Simulation summary

## ordered Cd₀.₇₅Hg₀.₂₅Se in Pm, -1.2% biaxial strain in the (100) plane
GGA-PBEsol results
ΔE vs. the undeformed cell: 2.327 meV/atom
average in-plane normal stress (+ tensile, − compressive): -1.028 GPa

## Mo₂CrRuN₄ in P3̄m1
r²SCAN results
average DOS within approximately ±0.2 eV of the Fermi level: 0.722 states/eV per atom

## VTiTaGe₃ in Imm2, at 10 GPa
MACE-MPA-0 (machine-learned potential) results
mean atomic volume: 16 Å3/atom

## La2Ni2SnSiAs2 in P4mm, +1% biaxial strain in the (001) plane
r²SCAN results
mean atomic volume: 22 Å3/atom